Computed values

Crystal & Space group & Theory & Mean atomic volume [A^3/atom] \\
\hline
Zr$_6$RuTe$_2$ & P-62m, #189 & PET-OMat-S (machine-learned potential) & 22 \\
MnIr$_2$Al$_3$ & P4/mmm, #123 & SevenNet-l3i5 (machine-learned potential) & 14 \\
SrAgAl$_3$Ga$_3$ & P4mm, #99 & PET-OMAD-S (machine-learned potential) & 20 \\
Ba$_2$BiAs$_5$ & Cm, #8 & DFT-PBEsol & 28 \\
BaMgS$_2$O$_8$ & R-3, #148 & DFT (r2SCAN) & 13 \\
Lu4Co2Sn5 & C2/m & hybrid DFT (HSE06) & 22 \\
SrCa$_5$SSe$_3$Te$_2$ & Cm, #8 & SevenNet-0 (machine-learned potential) & 29 \\
Ba4Sn3GeO12 & P1 & hybrid DFT (HSE06) & 18 \\
Ta2V2Cr7WMo4 & I-42m & DFT (r2SCAN) & 14 \\
PbGeSe$_2$ & Cm, #8 & rev-vdW-DF2 & 29 \\
La$_2$Ni$_2$Ga & Cmmm, #65 & DFT-PBEsol & 21 \\
WRu$_5$ & P-62m, #189 & DFT (r2SCAN) & 14 \\
Nb$_2$Al$_3$Pt$_3$ & Pmmn, #59 & BEEF-vdW & 16 \\
Mg$_8$S$_3$O$_2$SeTe$_2$ & Pmm2, #25 & DFT-PBEsol & 22 \\
Ni$_2$AuCu & I-4m2, #119 & EAM (force field) & 13 \\
MoAl & P4/nmm, #129 & hybrid DFT (HSE06) & 15 \\